First-principles data

According to PBE+D3, ordered Sb0.5As2.5Ga2 (space group Cm) has a formation energy of -0.21 eV/atom.
According to PBEsol, VGeAl (space group Fdd2) has a formation energy of -0.30 eV/atom.
At the PET-MAD-S 1.6 (machine-learned potential) level, Ta6RhPt (space group P4/mmm) shows a formation energy of -0.18 eV/atom.
According to PET-OMat-S (machine-learned potential), LaPtSn (space group F-43m) has a formation energy of -0.94 eV/atom.
According to revTPSS, chalcopyrite MgSiP2 (remark: doubtful: it includes the strain energy of another functional's geometry) has a formation energy of -0.46 eV/atom.
At the LDA level, LaYSc2O6 (space group P4/mmm) (remark: doubtful: it includes the strain energy of another functional's geometry) shows a formation energy of -3.56 eV/atom.
According to r2SCAN, 6H-SiC (space group P63mc) (started as P63mc) (remark: doubtful: it includes the strain energy of another functional's geometry) has a formation energy of -0.36 eV/atom. Experiment gives it a formation enthalpy of -65.2 kJ/mol (6H, 298 K).
At the BLYP level, Sc7V (space group P-6m2) (remark: doubtful: it includes the strain energy of another functional's geometry) shows a formation energy of 0.12 eV/atom.